Computed values

Task: estimate the PBEsol ΔSCF on r2SCAN+rVV10 geometries result for a surface Ti atom (bonded to 5 N, and to S of the adsorbate; 0.1 Å below the adsorbate-free surface's top heavy atom) beside intact adsorbed PhSH on bare TiN(100) surface (surface coverage 0.86 nm⁻²) (remark: its lab check passed, but had no case like this; its calibration, in a metal, may not carry over).
Answer: core-level Ti 2p3/2 binding energy (from the Fermi level, calibrated to one measured line) 454.80 eV